compound  system  method  remark  C_Q(⁷¹Ga) [MHz]
indium gallium oxide (amorphous, 1 In per 5 Ga)  Ga atom (bonded to 4 O; 3.68 Å from the defect) at an O vacancy (charge 0; the missing O was bonded to 3 Ga; nearest metals Ga at 1.4 Å, Ga at 1.8 Å, Ga at 2.2 Å, Ga at 3.4 Å and Ga at 3.4 Å)  LAK on r²SCAN geometries  such values missed their lab check; a learned potential made the glass  11.1
non-crystalline In–Ga–Zn oxide with [In]:[Ga]:[Zn] = 1:4:1  Ga atom (bonded to 4 O at 1.83 to 1.87 Å) (the 3rd highest in coupling of 3 such), pristine, quenched model 6  r²SCAN with semicore states  such values missed their lab check; a learned potential made the glass  -20.1
Ga2O3 with an amorphous structure  Ga atom (bonded to 5 O at 1.85 to 2.00 Å), pristine, quenched model 8  r²SCAN with semicore states  such values missed their lab check; a learned potential made the glass  -7.6
amorphous Ga-Zn oxide (Ga:Zn = 2:1)  Ga atom (bonded to 5 O; 3.46 Å from the defect) at interstitial H (charge -1; as H on metal; nearest metals Zn at 1.6 Å, Ga at 1.9 Å, Ga at 2.9 Å, Ga at 2.9 Å and Ga at 3.0 Å)  LAK on r²SCAN geometries  such values missed their lab check; a learned potential made the glass; usually not the lowest form at this charge; the sign means little, as η is near 1  -9.9
amorphous Ga-Zn oxide (Ga:Zn = 5:1)  Ga atom (bonded to 5 O; 3.59 Å from the defect) at an O vacancy (charge 0; the missing O was bonded to 3 Ga; nearest metals Ga at 1.6 Å, Ga at 1.7 Å, Ga at 2.1 Å, Zn at 2.8 Å and Ga at 3.0 Å)  LAK on r²SCAN geometries  such values missed their lab check; a learned potential made the glass  22.0
indium gallium oxide (amorphous, 1 In per 2 Ga)  Ga atom (bonded to 4 O; to 5 O without the defect; 2.11 Å from the defect) at an O vacancy (charge 0; the missing O was bonded to 3 Ga; nearest metals Ga at 1.6 Å, Ga at 2.0 Å, Ga at 2.1 Å, In at 3.3 Å and Ga at 3.4 Å)  HSE06 on r²SCAN geometries  such values missed their lab check; a learned potential made the glass; includes a lasting rearrangement of the glass  -24.4
amorphous In-Ga-Zn oxide (In:Ga:Zn = 1:2:1)  Ga atom (bonded to 4 O at 1.82 to 1.88 Å) (the higher in coupling of 2 such), defect-free, quenched sample 8  r²SCAN with semicore states  such values missed their lab check; a learned potential made the glass  22.2